According to HSE06, the Fe$_{6}$PtPdNi$_{2}$ (110) surface (P4mm) (slab thickness = 5.6 Å) (remark: doubtful) has a spin polarisation of the electronic states near the Fermi level of -32.05 %.
According to HSE06, the Co$_{4}$Ni$_{3}$ (0001) surface (P6$_{3}$/m) (slab thickness = 9.9 Å) (remark: doubtful) has a spin polarisation of the electronic states near the Fermi level of 48.58 %.